Calculated properties

r2SCAN+rVV10 run on Cs2HgBr3Cl (Pnma) finished: heat of formation = -1.50 eV atom⁻¹
r2SCAN+rVV10 run on SrPa₂B₂O₈ (R3̄m) finished: heat of formation = -3.22 eV atom⁻¹